DFT results

An O atom (bonded to 2 Ga and 1 Zn; 2.97 Å from the defect) at interstitial H (charge -1; as a hydroxyl; nearest metals Zn at 2.2 Å, Zn at 2.5 Å, Ga at 2.5 Å, Ga at 2.7 Å and Ga at 2.7 Å) in amorphous ternary oxide containing gallium and zinc in a mole ratio of 2 to 1 was studied in HSE06 on r²SCAN geometries (remark: such values missed their lab check; a learned potential made the glass; the structure isn't a minimum in HSE06; metals trap two of the electrons; includes a lasting rearrangement of the glass), where its ¹⁷O C_Q equals 5.65 MHz. the gas-phase silylation reaction WOCl4 + Si2Cl6 → WO(SiCl3)Cl3 + SiCl4 was studied in PW6B95-D3(BJ)//ωB97X-D3(BJ) (remark: not checked against measurements), where its enthalpy change of the reaction at 298 K equals -20.4 kJ mol⁻¹.